| compound | space group | functional | width of the hyperbolic range of photon energy [eV] | chroma C* | lightness L* | redness a* | yellowness b* | least plasma energy over polarisations [eV] |
|---|---|---|---|---|---|---|---|---|
| Pt2ZnGe2 | P-3m1 | r2SCAN meta-GGA | 0.00 | 4 | 82 | -3 | 2 | 5.26 |
| ThSi2-type BaGe₂ | - | r2SCAN+rVV10 | 0.00 | 9 | 67 | 9 | -1 | 2.37 |
| Sc4Zr4Pt7Cu | P-43m | r2SCAN meta-GGA | 0.00 | 34 | 77 | -2 | 34 | 5.23 |
| Zr3Si2 | P4/mbm | r2SCAN meta-GGA | 0.00 | 5 | 75 | 0.00 | 5 | 3.40 |
| ScTi₃N₄ | Pm3̄m, No. 221 | r2SCAN meta-GGA | 0.00 | 51 | 69 | 32 | 40 | 6.79 |
| Pd₃Si | R3̄c, No. 167 | r2SCAN meta-GGA | 0.00 | 6 | 82 | 2 | 6 | 2.09 |
| PdTl | Pm-3m | r2SCAN meta-GGA | 0.00 | 12 | 81 | 4 | 11 | 6.99 |
| Pd₉Hg₂Pb | I4mm, No. 107 | r2SCAN meta-GGA | 0.00 | 4 | 82 | 2 | 3 | 3.31 |
| Nb₂CAs MAX phase | - | r2SCAN meta-GGA | 0.00 | 7 | 77 | 1 | 6 | 4.85 |
| LuScPtAu | F4̄3m, No. 216 | r2SCAN meta-GGA | 0.00 | 24 | 73 | 6 | 23 | 6.25 |
| SrC₆H | R3m, No. 160 | r2SCAN+rVV10 | 1.29 | 51 | 65 | 3 | 51 | 1.33 |
| pyrite-type PtBi₂ | - | r2SCAN+rVV10 | 0.00 | 2 | 84 | 0.00 | -2 | 3.34 |
| Li₂Pd₂Sn | R3̄m, No. 166 | r2SCAN meta-GGA | 0.00 | 15 | 85 | 3 | 14 | 5.22 |
| YRh₄B | P6/mmm, No. 191 | r2SCAN meta-GGA | 0.00 | 3 | 82 | 2 | -2 | 3.89 |
| L21 Au₂CuAl | - | r2SCAN meta-GGA | 0.00 | 10 | 79 | 10 | 1 | 9.13 |
| CaPt | Pm-3m | r2SCAN meta-GGA | 0.00 | 7 | 87 | 2 | 7 | 4.16 |